HSE06 run on aluminum nitride, C substituting for N neighboring C substituting for N (C_N–C_N), charge +1, spin 1/2, about Cs symmetry, nucleus: N with 4 Al at 1.88 to 1.90 Å, 3.23 Å from the atom with the most spin, mean of 2 alike (remark: this charge is never the stable one) finished: a_iso(¹⁴N) = 3.92 MHz, ¹⁴N anisotropic hyperfine constant b (A∥ = a + 2b) = 1.15 MHz, ¹⁴N quadrupole coupling constant e²qQ/h = -0.33 MHz, η_Q = 0.26, integrated spin magnetization in the atom's Voronoi volume = 0.021 electrons, s-orbital spin population in the atom's PAW sphere = 0.002 electrons
HSE06 run on gallium nitride, Mo substituting for Ga (Mo_Ga), charge +2, spin 1/2, about Cs symmetry, nucleus: N with 1 Mo at 1.93 Å and 3 Ga at 2.03 Å, 1.93 Å from the atom with the most spin finished: a_iso(¹⁴N) = -2.37 MHz, ¹⁴N anisotropic hyperfine constant b (A∥ = a + 2b) = 2.74 MHz, ¹⁴N quadrupole coupling constant e²qQ/h = 0.71 MHz, η_Q = 0.05, integrated spin magnetization in the atom's Voronoi volume = 0.043 electrons, s-orbital spin population in the atom's PAW sphere = -0.001 electrons
HSE06 run on β-silicon nitride (No. 176), Hf substituting for Si neighboring C substituting for Si (Hf_Si–C_Si), charge +1, spin 1/2, about C1 symmetry, nucleus: N with 2 Si at 1.73 Å, with the most spin finished: a_iso(¹⁴N) = 24.3 MHz, ¹⁴N anisotropic hyperfine constant b (A∥ = a + 2b) = 36.4 MHz, ¹⁴N quadrupole coupling constant e²qQ/h = 4.95 MHz, η_Q = 0.62, integrated spin magnetization in the atom's Voronoi volume = 0.760 electrons, s-orbital spin population in the atom's PAW sphere = 0.018 electrons
PBEsol on HSE06 geometries run on monoclinic hafnium oxide (No. 14), Sn substituting for Hf neighboring N substituting for O (Sn_Hf–N_O), charge 0, spin 1/2, on the O site with 3 Hf at a mean 2.08 Å, about C1 symmetry, nucleus: N with 1 Sn at 2.06 Å and 2 Hf at 2.16 to 2.19 Å, part of the defect and with the most spin (remark: this charge is never the stable one) finished: a_iso(¹⁴N) = 17.3 MHz, ¹⁴N anisotropic hyperfine constant b (A∥ = a + 2b) = 34.9 MHz, ¹⁴N quadrupole coupling constant e²qQ/h = 5.18 MHz, integrated spin magnetization in the atom's Voronoi volume = 0.807 electrons
HSE06 run on boron nitride (No. 216), Ni substituting for B (Ni_B), charge +1, spin 1, about Cs symmetry, nucleus: N with 4 B at 1.55 to 1.57 Å, 3.97 Å from the atom with the most spin, mean of 2 alike finished: a_iso(¹⁴N) = 2.20 MHz, ¹⁴N anisotropic hyperfine constant b (A∥ = a + 2b) = 0.69 MHz, ¹⁴N quadrupole coupling constant e²qQ/h = -0.20 MHz, η_Q = 0.57, integrated spin magnetization in the atom's Voronoi volume = 0.019 electrons, s-orbital spin population in the atom's PAW sphere = 0.002 electrons
r²SCAN on HSE06 geometries run on sinoite (disilicon dinitride oxide), Co substituting for Si (Co_Si), charge 0, spin 5/2, about C1 symmetry, nucleus: N with 2 Si at 1.71 to 1.72 Å and 1 Co at 1.84 Å, 1.84 Å from the atom with the most spin (remark: in a test radical the isotropic part was over 25% off the all-electron value) finished: a_iso(¹⁴N) = 11.3 MHz, ¹⁴N anisotropic hyperfine constant b (A∥ = a + 2b) = -2.08 MHz
DD-PBE0 on HSE06 geometries run on indium phosphide, O substituting for P neighboring N substituting for P (O_P–N_P), charge 0, spin 1/2, about Cs symmetry, nucleus: N with 4 In at 2.23 to 2.25 Å, part of the defect, 2.25 Å from the atom with the most spin finished: a_iso(¹⁴N) = 44.4 MHz, ¹⁴N anisotropic hyperfine constant b (A∥ = a + 2b) = 3.31 MHz, ¹⁴N quadrupole coupling constant e²qQ/h = -0.29 MHz, integrated spin magnetization in the atom's Voronoi volume = 0.089 electrons
HSE06 run on HfZrO4 (Pc), Al on Zr's site next to N on O's site, polar orthorhombic phase, Hf and Zr in alternate (001) planes, charge +1, spin 1/2, on the O site with 1 Hf and 2 Zr at a mean 2.11 Å, about C1 symmetry, nucleus: N with 1 O at 1.41 Å, 1 Al at 1.93 Å and 1 Hf at 2.34 Å, part of the defect and with the most spin finished: a_iso(¹⁴N) = 33.3 MHz, ¹⁴N anisotropic hyperfine constant b (A∥ = a + 2b) = 42.2 MHz, ¹⁴N quadrupole coupling constant e²qQ/h = -6.72 MHz, η_Q = 0.62, integrated spin magnetization in the atom's Voronoi volume = 0.816 electrons, s-orbital spin population in the atom's PAW sphere = 0.022 electrons
PBEsol on HSE06 geometries run on alpha-alumina (No. 167), N substituting for O neighboring Ge substituting for Al (N_O–Ge_Al), charge -1, spin 1/2, about C1 symmetry, nucleus: N with 1 Ge at 1.79 Å and 3 Al at 1.84 to 1.93 Å, part of the defect, 1.79 Å from the atom with the most spin (remark: this charge is never the stable one) finished: a_iso(¹⁴N) = 27.4 MHz, ¹⁴N anisotropic hyperfine constant b (A∥ = a + 2b) = 5.51 MHz, ¹⁴N quadrupole coupling constant e²qQ/h = 1.83 MHz, integrated spin magnetization in the atom's Voronoi volume = 0.100 electrons
r²SCAN on HSE06 geometries run on c-indium oxide, interstitial N (N_i), charge +2, spin 1/2, about C1 symmetry, nucleus: N with 2 O at 1.34 Å and 1 In at 2.29 Å, part of the defect and with the most spin (remark: in a test radical the isotropic part was over 25% off the all-electron value) finished: a_iso(¹⁴N) = 57.0 MHz, ¹⁴N anisotropic hyperfine constant b (A∥ = a + 2b) = 39.6 MHz